Calculated properties

compound	case	method	bond distance of the new C-In bond in the product state [Å]	bond distance of the new H-N bond in the product state [Å]
clean InN(000-1) with a 2×2 In-adatom reconstruction	reaction C3H8(g) → CH(CH3)2* + H* (dissociative adsorption; CH(CH3)2 goes to the In adatom and H to the N rest atom) at an adatom and the nearest rest atom (bare In and bare N), 1.30 nm² slab cell	r2SCAN+rVV10	2.18	1.02